DFT results

Formula & Symmetry & System & Functional & Remark & Result \\
\hline
AgGa$_2$AsSe$_2$ & No. 119 & gallium on the silver site, in the growth regime where the defect forms most readily & r2SCAN+rVV10 with HSE06 band edges & - & formation energy with Fermi level at valence band top (charge +2) 0.26 eV; formation energy with Fermi level at valence band top (charge 0) 1.46 eV \\
Ca3MnFe2O8 & P21 & (100) surface, ending in 2 O over O, from the bulk band edges & hybrid DFT (HSE06) & - & ionization potential 6.9 eV \\
NaSmSe$_2$ & No. 166 & samarium on the sodium site, in the growth regime where the defect forms most readily & r2SCAN+rVV10 with HSE06 band edges & further charges may be stable & formation energy with Fermi level in mid gap -1.50 eV \\
Cr$_3$IrN(111) surface & No. 221 & outermost layer half a plane of N, subsurface Cr$_3$Ir & DFT (r2SCAN) & - & work function 4.9 eV \\
Ba$_2$Mg(BO$_3$)$_2$ & No. 166 & potassium atom occupying a barium lattice site & r2SCAN with HSE06 band edges & further charges may be stable & transition level above valence band (0/-1) 0.93 eV; transition level below conduction band (0/-1) 5.67 eV \\
Al2CS & I-42d & (001) surface, ending in half a plane of Al over CS, from the bulk band edges & hybrid DFT (HSE06) & - & ionization potential 5.8 eV \\
La2NiAgZn & P21/m & (100) surface, ending in Zn over Ag & DFT (r2SCAN) & - & work function 3.3 eV \\
Bi$_2$O$_2$S & No. 139 & sulfur monovacancy, in the growth regime where the defect forms most readily & r2SCAN with HSE06 band edges & further charges may be stable; By its imaginary polar vibration the perfect crystal would distort at 0 K, and these numbers are for the undistorted form & formation energy with Fermi level at valence band top (charge +2) -2.05 eV; formation energy with Fermi level at valence band top (charge +1) -0.50 eV; formation energy with Fermi level at valence band top (charge 0) 1.06 eV \\
L12 NbRu3 & Pm-3m & Ru migration by the vacancy mechanism, path: the easiest & r2SCAN on a learned potential's paths & - & migration barrier 1.07 eV \\
TeSeO4 & Cc & self-trapped electron & DFT (r2SCAN) & - & trapping energy 0.74 eV; level below conduction band 2.91 eV; distortion energy 2.17 eV; hopping barrier 0.74 eV \\
Ba$_3$Zr$_2$O$_7$(100) surface & No. 139 & outermost layer Ba$_3$Zr$_2$O$_7$, subsurface Ba$_3$Zr$_2$O$_7$, from the bulk band edges & DFT (r2SCAN) & - & electron affinity 0.8 eV \\
Sc$_2$Cu$_2$Zn$_3$(20$\bar{1}$) surface & No. 12 & outermost layer Sc, subsurface Sc & DFT (r2SCAN) & - & work function 3.1 eV \\